GaN, Fe incorporated on the Ga sublattice neighboring Si incorporated on the Ga sublattice, charge +1, spin 5/2, about C1 symmetry, nucleus: Ga with 4 N at 1.95 Å, 3.2 Å from the atom with the most spin / HSE (remark: the isotropic part lacks core polarization) / gallium-69 contact hyperfine constant 6.69 MHz / ⁶⁹Ga anisotropic hyperfine parameter b (A∥ = a + 2b) 1.04 MHz